Simulation summary

| formula | space group | case | method | remark | result |
|---|---|---|---|---|---|
| La$_{2}$Rh$_{3}$CuGe$_{4}$ | P$\bar{4}$m2 | - | DFT (r2SCAN) | - | formation enthalpy -0.84 eV per atom |
| Na$_{5}$Bi$_{2}$Ti$_{4}$Nb$_{3}$O$_{7}$F$_{28}$ | P1 | - | r²SCANh | - | calculated band gap 5.07 eV |
| MnCu$_{3}$ | I4/mmm | - | phonons alone in PBEsol, with the spins held in order, at 300 K | - | intrinsic (phonon-limited) resistivity ρ at room temperature 14.82 micro-ohm cm; electronic mean free path ℓ (300 K, phonon scattering only) 13.4 nm |
| Ba$_{2}$InUS$_{6}$ | P2$_{1}$/c | - | DFT (r2SCAN) | - | formation enthalpy -1.80 eV per atom |
| Ba$_{2}$AgP | R$\bar{3}$m | - | r²SCAN+rVV10 | - | modulus of rigidity 13 GPa; Young's modulus 34 GPa |
| Ba12Hf6Zr5TiO36 | C2/m | - | DFT (r2SCAN) | - | modulus of rigidity 106 GPa; Young's modulus 262 GPa |
| CdMn$_{7}$In$_{16}$O$_{32}$ | C2 | - | r²SCAN+U | - | density ρ 6.40 g cm⁻³; signed distance to the hull of all other phases (positive above) 42 meV atom⁻¹ |
| ScZr$_{4}$Os$_{5}$ | C2/m | - | DFT (r2SCAN) | - | formation enthalpy -0.62 eV per atom |
| mullite-type Bi$_{2}$Fe$_{4}$O$_{9}$ | - | - | Boltzmann equation in r²SCAN+U | - | coherence fraction κ$_{C}$/κ$_{L}$ at room temperature (r2SCAN+U, BTE) 12.00 %; mean relative phonon linewidth at room temperature (r2SCAN+U) 3.0 % |
| Ca2TeBr2 | R3m | - | r²SCAN with the gap of HSE06, with independent particles | - | k$_{film}$(193 nm) 1.18; Re(ñ) of the film at 193 nm 2.42 |
| Ti$_{4}$GaN$_{2}$ | Cmcm | - | DFT (r2SCAN) | - | bulk modulus B$_{0}$ 195 GPa |
| NdAsSe | Amm2 | start: HSE06 | G0W0@HSE06 | 4f levels left out | minimum direct energy gap E$_{g}$ from HSE06-based G₀W₀ 0.64 eV |